Computed values

Calculations on orthorhombic CaFeO3 (100) (slab thickness = 5.3 Å) with HSE06 hybrid DFT yield a computed band gap of 1.65 eV. With rev-vdW-DF2, we obtain for Hf6TiN7 (space group R-3m, rhombohedral) a density of states within about 0.4 eV of the Fermi level of 0.321 states/eV per atom. With HSE06 hybrid DFT, we obtain for La5Se4S (space group I4/mmm) (remark: doubtful: it includes the strain energy of another functional's geometry) a formation energy of -2.23 eV/atom. With HSE06 hybrid DFT, we obtain for Ca6PdBi2 (10-10) (space group P-62m, hexagonal) (slab thickness = 7.2 Å) (remark: doubtful: it includes the strain energy of another functional's geometry) a surface energy of 0.54 J/m2. Calculations on Sr2GeS4 (space group Fddd, orthorhombic) with PET-OMat-S (machine-learned potential) yield a formation energy of -1.40 eV/atom. With HSE06 hybrid DFT, we obtain for TlSe-type TlInTe2 (101) (space group I4/mcm, tetragonal) (slab thickness = 10.8 Å) a computed smallest direct gap of 1.508 eV. Calculations on ordered Sn0.25Si0.25Ge0.5 (10-10) (space group P-3m1, trigonal) (slab thickness 7.1 Å, H-passivated) with HSE06 hybrid DFT yield an electron affinity of 3.56 eV. With GGA-PBEsol, we obtain for a neutral Zn vacancy (site 1 of 3) in Ba2Zn4InGe3 (space group P-4m2) (30-atom cell, from the pure elements) a formation energy of 0.98 eV. Calculations on Pb_Cu in CuAu-ordered CuAlSe2 (1 out of 8) with r2SCAN+D3(BJ) yield a substitution energy of 1.84 eV. Calculations on the (11-20) surface of ZnMoN2 (space group P63mc) (7.2 Å film) with r2SCAN meta-GGA yield a surface energy of 2.65 J/m2. With r2SCAN meta-GGA, we obtain for fcc Ti a lattice constant a of 4.113 Å. As measured, Ti (fcc, Fm-3m) has a = 4.02 Å (film, nanostructure, nanocrystalline, initial growth stage, ion-beam sputtered). Calculations on Sb_S (next to 1 Hg and 3 Zn) in Cd2HgZn3S6 (space group P3m1, trigonal) (1 out of 18) with GGA-PBEsol (remark: doubtful: the moment doesn't fit the electron count, so bands are partly filled on this k-mesh) yield a net spin moment of the cell of 0.556 μB and a largest spin moment on one atom of 0.117 μB. With HSE06+D3, we obtain for an atomically thin sheet of ZrSn3S7Se (space group Pm, monoclinic) (2-layer slab) a mean distance to the nearest neighbour of 2.556 Å, a height between the outermost atoms of 9.246 Å and a mean spacing of the layers of 6.167 Å. With HSE06 hybrid DFT, we obtain for Ti2Mo3Si3 (space group C2/c, monoclinic) a density of states within about 0.4 eV of the Fermi level of 0.437 states/eV per atom. Calculations on the (110) surface of Zr3RuO (space group Cmcm) (9.4 Å film) with HSE12 yield a work function of 3.26 eV. Calculations on Mg2CdS2Se (space group Cmc2_1, orthorhombic) with GGA-PBEsol yield a volume of 24.3 Å³/atom. Calculations on monoclinic RhBi2 (010) (slab thickness = 13.6 Å) with EV93 yield a density of states within about 0.2 eV of the Fermi level of 0.473 states/eV per atom. With GGA-PBEsol, we obtain for Cs3Ag2Cl3Br2 (100) (space group I4/mmm, tetragonal) (slab thickness = 5.1 Å) an ionization energy of 5.35 eV. Calculations on a neutral Au-on-Ni antisite in Ca2NiAuN (space group P4/mmm) (30-atom cell, from the pure elements) with PET-OMat-S (machine-learned potential) yield a formation energy of 1.06 eV. Calculations on Ga3Bi2SbSe6Te3 (space group P31m, trigonal) with r2SCAN-L yield a density of states within about 0.4 eV of the Fermi level of 0.095 states/eV per atom. With HSE06 hybrid DFT, we obtain for V_Rh^{0} in RhPt2 (space group I4/mmm, tetragonal) (supercell of 27 atoms) a density of states within about 0.4 eV of the Fermi level of 0.984 states/eV per atom. Calculations on V_S^{0} (site 2 of 3) in In2Ga2S3Se (space group R3m, rhombohedral) (relative to the pure elements, supercell of 32 atoms) with rVV10 yield a formation energy of 2.22 eV. Calculations on CuNi2Ag3Al2 (space group Pmm2, orthorhombic) with MACE-MPA-0 (machine-learned potential) yield a volume of 14.5 Å³/atom. Calculations on Pb2Bi2S5 (space group P-3m1) with LAK yield a hole mass (harmonic mean over directions) of 0.645 m_e. With PET-MAD-S 1.6 (machine-learned potential), we obtain for ordered In0.4Al0.6Sb (space group Imm2, orthorhombic) a shear modulus (Hill average) of 24.08 GPa, a Young's modulus (Hill average) of 61.78 GPa, a Poisson's ratio (Hill average) of 0.283, a Vickers hardness (empirical estimate) of 3.637 GPa, a longitudinal speed of sound in a polycrystal of 4.053 km/s and a transverse speed of sound in a polycrystal of 2.231 km/s. With PET-OMAD-S (machine-learned potential), we obtain for stannite Ag2CdGeSe4 (space group I-42m) a formation energy of -0.26 eV/atom. Calculations on the (110) surface of Zr4WZn3 (space group P4/mmm) (7.1 Å film) with r2SCAN meta-GGA yield a mean distance to the nearest neighbour of 2.817 Å, a distance between the film's outermost nuclei of 4.921 Å and a shortest distance between two atoms of 2.750 Å. With r2SCAN meta-GGA, we obtain for a thin film exposing the (100) face of MgScZr (~8 Å thick, outermost Mg replaced by Cd) a work function of 3.31 eV. With GGA-PBEsol, we obtain for Pt_Ir in Mn4IrCoSi2 (space group P-4m2, tetragonal) (1 out of 4) a substitution energy of 0.43 eV. With PET-OMat-S (machine-learned potential), we obtain for IrRhCo2 (space group I-4m2) a bulk modulus of 139 GPa. Calculations on Co2PtAl3 (space group P2/m, monoclinic) with r2SCAN meta-GGA yield a volume of 12.4 Å³/atom. With PBEsol0, we obtain for Mg_V in ZnV2O6 (space group C2, monoclinic) (1 out of 8) a net spin moment of the cell of 3 μB and a largest spin moment on one atom of 1.054 μB.